Computed values

| crystal | space group | theory | mean atomic volume [Å^3/atom] |
|---|---|---|---|
| intermetallic CrCu$_4$In | F-43m | PET-OMat-S (machine-learned potential) | 14.0 |